First-principles data

LDA gives a neutral Zn vacancy (site 2 of 2) in MgHgZnS3 (space group P3m1) (48-atom cell) (remark: doubtful: the moment doesn't fit the electron count, so bands are partly filled on this k-mesh) a net μ_spin per cell of 0.983 Bohr magnetons and a maximum atom-resolved spin moment of 0.154 Bohr magnetons.

LDA predicts that a Pb substitutional on In (Pb_{In}) in hexagonal yttrium indium oxide (space group P6_3cm) (1-in-6 replacement) (remark: doubtful) has a net μ_spin per cell of 0.000 Bohr magnetons and a maximum atom-resolved spin moment of 0.000 Bohr magnetons.

r2SCAN predicts that a neutral Co-on-Se antisite defect (Co_{Se}) in shandite Co3Sn2Se2 (space group R-3m) (28-atom simulation cell) (remark: doubtful) has a net μ_spin per cell of 17.02 Bohr magnetons.

PBEsol gives a Ca substitutional on Sc (Ca_{Sc}) in KScTi2O6 (potassium scandium titanium oxide) (space group C2/c) (1-in-4 replacement) a net μ_spin per cell of 1 Bohr magnetons and a maximum atom-resolved spin moment of 0.364 Bohr magnetons.

r2SCAN predicts that S substituting for O (site 4 of 6) in Ca2LaRuO6 (space group Pc) (1 in 24) (remark: not the ground state) has a net μ_spin per cell of 12 Bohr magnetons and a maximum atom-resolved spin moment of 1.796 Bohr magnetons.

optB88-vdW predicts that Se substituting for Br in Sn3Br2I4 (space group P-3m1) (12.5% Se) (remark: doubtful: the moment doesn't fit the electron count, so bands are partly filled on this k-mesh) has a net μ_spin per cell of 0.555 Bohr magnetons and a maximum atom-resolved spin moment of 0.102 Bohr magnetons.

v2-sregTM predicts that neutral Cu at an interstitial site (Cu_{i}) in ordered ZnS0.25Se0.75 (space group P3m1) (32-atom simulation cell) (remark: doubtful: the moment doesn't fit the electron count, so bands are partly filled on this k-mesh) has a net μ_spin per cell of 0.660 Bohr magnetons and a maximum atom-resolved spin moment of 0.118 Bohr magnetons.

HLE16 gives a neutral F vacancy (V_{F}) (2-fold site) in Rb2FeF5 (rubidium iron fluoride) (space group P4/mmm) (32-atom simulation cell) (remark: not the ground state) a net μ_spin per cell of 19 Bohr magnetons and a maximum atom-resolved spin moment of 4.079 Bohr magnetons.

HSE06 gives neutral He at an interstitial site (He_{i}) in Ba2Cu2CoO2S2 (space group I4/mmm) (36-atom simulation cell) (remark: doubtful: the run may have ended in a false, metastable or unconverged electronic or spin state) a net μ_spin per cell of 8 Bohr magnetons.

r2SCAN predicts that a neutral F vacancy (5-fold site) in Rb2GeF6 (space group P63mc) (36-atom cell) has a net μ_spin per cell of 1 Bohr magnetons and a maximum atom-resolved spin moment of 0.166 Bohr magnetons.

r2SCAN gives a neutral Ge-on-As antisite in Cs2GeAs2 (space group Ibam) (30-atom cell) a net μ_spin per cell of 1 Bohr magnetons and a maximum atom-resolved spin moment of 0.289 Bohr magnetons.

r²SCAN-L predicts that a neutral O vacancy (V_{O}) (next to 1 As) in Y2MnAsO8 (space group I-4m2) (36-atom simulation cell) has a net μ_spin per cell of 6 Bohr magnetons and a maximum atom-resolved spin moment of 1.554 Bohr magnetons.

vdW-DF2 predicts that a Re substitutional on Ag (Re_{Ag}) in chalcopyrite silver indium selenide (space group I-42d) (1-in-10 replacement) has a net μ_spin per cell of 0.000 Bohr magnetons and a maximum atom-resolved spin moment of 0.000 Bohr magnetons.

MS1 gives a Ge substitutional on Sb (Ge_{Sb}) in Mg2InSbN4 (space group Pmn2_1) (1-in-4 replacement) a net μ_spin per cell of 1 Bohr magnetons and a maximum atom-resolved spin moment of 0.372 Bohr magnetons.

r²SCAN+D3(BJ)-ATM predicts that a neutral Cs vacancy (V_{Cs}) in Cs-K-Cd-Sn compound CsKCdSn (space group Amm2) (32-atom simulation cell) (remark: doubtful: the moment doesn't fit the electron count, so bands are partly filled on this k-mesh) has a net μ_spin per cell of 0.751 Bohr magnetons and a maximum atom-resolved spin moment of 0.193 Bohr magnetons.

AM05 predicts that a neutral Mo vacancy (V_{Mo}) in La2GeMoO8 (space group I-4) (48-atom simulation cell) has a net μ_spin per cell of 5.998 Bohr magnetons and a maximum atom-resolved spin moment of 0.827 Bohr magnetons.